Q: What does HISS + one-dimensional multiphonon theory with HSE06 coupling give for the N$_{Si}$–Pt$_{Si}$ center in diamond cubic silicon (total spin moment of 0 μB in the +1 charge state and 1 μB in the 0 charge state) (remark: one charge is never the lowest (negative U); from an extrapolated curve; other routes probably dominate; such values missed their lab check badly, and real capture can be far faster)?
A: The direct multiphonon capture cross-section at 300 K (electron capture at charge +1) is 3e-23 cm².

Q: What does r2SCAN + one-dimensional multiphonon theory with HSE06 coupling give for the C$_{Si}$–F$_{i}$ center in 4H-silicon carbide [P6$_{3}$mc] (Si(h) site, total magnetization 1 μ_B (q = 0) and 0 μ_B (q = -1), metastable structure at q = -1) (remark: one charge is never the lowest (negative U); the pair isn't bound at some charges; such values missed their lab check badly, and real capture can be far faster)?
A: The direct multiphonon capture cross-section at 300 K (electron capture at charge 0) is 1.4e-16 cm².

Task: estimate the r2SCAN + one-dimensional multiphonon theory with HSE06 coupling result for a vacancy of In next to interstitial H in InGaZnO4 [P2/m] (with its cations ordered, on the In site with 6 O neighbours at a mean 2.19 Å, net spin 1 μB at charge +1 and 0 μB at charge 0) (remark: one charge is never the lowest (negative U); the spin is unsure; such values missed their lab check badly, and real capture can be far faster).
Answer: direct multiphonon capture cross-section at 300 K (electron capture at charge +1) 4.2e-14 cm²

Task: estimate the DD-r2SCAN + one-dimensional multiphonon theory with HSE06 coupling result for the Mo$_{Ti}$ defect in rutile titanium dioxide (total spin moment of 1 μB in the +1 charge state and 2 μB in the 0 charge state) (remark: depends on the cell's size; the host also self-traps holes; depends on where the coupling is taken; such values missed their lab check badly, and real capture can be far faster).
Answer: direct multiphonon capture cross-section at 300 K (hole capture at charge 0) 1e-22 cm²

Q: What does DD-r2SCAN + one-dimensional multiphonon theory with HSE06 coupling give for the Cr$_{Hf}$ defect in HZO [Pc] (total spin moment of 1 μB in the +1 charge state and 2 μB in the 0 charge state) (remark: the host also self-traps holes; from an extrapolated curve; such values missed their lab check badly, and real capture can be far faster)?
A: The direct multiphonon capture cross-section at 300 K (hole capture at charge 0) is 7.9e-16 cm².

Q: What does HISS + one-dimensional multiphonon theory with HSE06 coupling give for the Os$_{Ga}$ defect in beta-gallium(III) oxide [C2/m] (Ga sublattice position coordinated by 6 O atoms, mean separation 2.00 Å, total spin magnetization 2 μB (charge state +1), 1 μB (charge state 0)) (remark: other routes probably dominate; such values missed their lab check badly, and real capture can be far faster)?
A: The direct multiphonon capture cross-section at 300 K (electron capture at charge +1) is 3.2e-19 cm².

Q: What does HSE06 + one-dimensional multiphonon theory give for Si on Hf's site next to W on Hf's site in monoclinic HfO2 [P21/c] (net spin 1 μB at charge +3 and 0 μB at charge +2) (remark: the same atoms are lower as another defect; the host also self-traps holes; the repulsion is overstated; such values missed their lab check badly, and real capture can be far faster)?
A: The direct multiphonon capture cross-section at 300 K (hole capture at charge +2) is 1.2e-23 cm², the direct multiphonon capture cross-section at 450 K (hole capture at charge +2) is 5e-22 cm², the direct multiphonon capture coefficient at 300 K (hole capture at charge +2) is 7.6e-17 cm³/s and the activation energy of the capture cross-section near 300 K (hole capture at charge +2) is 0.27 eV.

Q: What does HISS + one-dimensional multiphonon theory with HSE06 coupling give for a vacancy of Si next to interstitial H in zinc-blende SiGe [F-43m] (an ordered alloy, net spin 2 μB at charge -1 and 1 μB at charge -2) (remark: the spin is unsure; from an extrapolated curve; such values missed their lab check badly, and real capture can be far faster)?
A: The direct multiphonon capture cross-section at 300 K (electron capture at charge -1) is 1.4e-16 cm².

Task: estimate the DD-r2SCAN + one-dimensional multiphonon theory with HSE06 coupling result for the Sn$_{Ga}$–H$_{i}$ center in hexagonal gallium nitride (M$_{tot}$ = 1 μ_B at q = +1, M$_{tot}$ = 0 μ_B at q = 0, metastable state at q = +1) (remark: one charge is never the lowest (negative U); such values missed their lab check badly, and real capture can be far faster).
Answer: direct multiphonon capture cross-section at 300 K (hole capture at charge 0) 7.9e-17 cm²

Q: What does HISS + one-dimensional multiphonon theory with HSE06 coupling give for vanadium (V, which isn't a vacancy) on Al's site in zinc-blende AlAs [F-43m] (net spin 2 μB at charge 0 and 3 μB at charge -1) (remark: from an extrapolated curve; such values missed their lab check badly, and real capture can be far faster)?
A: The direct multiphonon capture cross-section at 300 K (electron capture at charge 0) is 2.3e-18 cm².

Task: estimate the r2SCAN + one-dimensional multiphonon theory with HSE06 coupling result for the Te$_{O}$ defect in bixbyite indium(III) oxide (M$_{tot}$ = 0 μ_B at q = +6, M$_{tot}$ = 1 μ_B at q = +5, metastable state at q = +6) (remark: it has rearranged away from the named sites; a lower state was found; one charge is never the lowest (negative U); an unsure charge correction; one vibration describes it poorly; from an extrapolated curve; other routes probably dominate; such values missed their lab check badly, and real capture can be far faster).
Answer: direct multiphonon capture cross-section at 300 K (electron capture at charge +6) 7e-15 cm²

Task: estimate the HSE06 + one-dimensional multiphonon theory result for the Mg$_{Si}$–V$_{O}$ center in alpha-quartz silica [P3$_{2}$21] (M$_{tot}$ = 1 μ_B at q = -1, M$_{tot}$ = 0 μ_B at q = -2, metastable state at q = -2) (remark: the repulsion is overstated; depends on where the coupling is taken; such values missed their lab check badly, and real capture can be far faster).
Answer: direct multiphonon capture cross-section at 300 K (electron capture at charge -1) 6.7e-19 cm², direct multiphonon capture cross-section at 150 K (electron capture at charge -1) 2.2e-20 cm², direct multiphonon capture cross-section at 450 K (electron capture at charge -1) 3.6e-18 cm², direct multiphonon capture coefficient at 300 K (electron capture at charge -1) 1.1e-11 cm³/s and activation energy of the capture cross-section near 300 K (electron capture at charge -1) 0.12 eV

Task: estimate the HISS + one-dimensional multiphonon theory with HSE06 coupling result for the B$_{Ge}$ defect in alpha-quartz germania [P3$_{1}$21] (M$_{tot}$ = 2 μ_B at q = +1, M$_{tot}$ = 1 μ_B at q = 0, metastable state at q = +1) (remark: the same atoms are lower as another defect; from an extrapolated curve; near or past the s-wave limit, so it only shows fast capture; such values missed their lab check badly, and real capture can be far faster).
Answer: direct multiphonon capture cross-section at 300 K (hole capture at charge 0) 2.7e-15 cm²

Q: What does r2SCAN + one-dimensional multiphonon theory with HSE06 coupling give for the As$_{Al}$ defect in α-aluminum oxide (M$_{tot}$ = 1 μ_B at q = -3, M$_{tot}$ = 0 μ_B at q = -4, metastable state at q = -3) (remark: one charge is never the lowest (negative U); an unsure charge correction; the carrier changes its orbital on the way; other routes probably dominate; the repulsion is overstated; such values missed their lab check badly, and real capture can be far faster)?
A: The direct multiphonon capture cross-section at 300 K (electron capture at charge -3) is 7.4e-24 cm².

Task: estimate the HSE06 + one-dimensional multiphonon theory result for the C$_{O}$ defect in wurtzite zinc oxide (M$_{tot}$ = 1 μ_B at q = +3, M$_{tot}$ = 0 μ_B at q = +2, metastable state at q = +3) (remark: one charge is never the lowest (negative U); from an extrapolated curve; near or past the s-wave limit, so it only shows fast capture; such values missed their lab check badly, and real capture can be far faster).
Answer: direct multiphonon capture cross-section at 300 K (electron capture at charge +3) 2.6e-13 cm², direct multiphonon capture cross-section at 150 K (electron capture at charge +3) 1.5e-13 cm², direct multiphonon capture cross-section at 450 K (electron capture at charge +3) 3.6e-13 cm², direct multiphonon capture coefficient at 300 K (electron capture at charge +3) 6.2e-06 cm³/s and activation energy of the capture cross-section near 300 K (electron capture at charge +3) 0.02 eV

Task: estimate the HSE06 + one-dimensional multiphonon theory result for a vacancy of Al next to a vacancy of N in wurtzite AlN [P63mc] (net spin 0 μB at charge 0 and 1 μB at charge -1) (remark: a lower electronic state was found; depends on where the coupling is taken; such values missed their lab check badly, and real capture can be far faster).
Answer: direct multiphonon capture cross-section at 300 K (electron capture at charge 0) 4.2e-20 cm², direct multiphonon capture cross-section at 150 K (electron capture at charge 0) 6.6e-21 cm², direct multiphonon capture cross-section at 450 K (electron capture at charge 0) 2.8e-19 cm², direct multiphonon capture coefficient at 300 K (electron capture at charge 0) 9e-13 cm³/s and activation energy of the capture cross-section near 300 K (electron capture at charge 0) 0.10 eV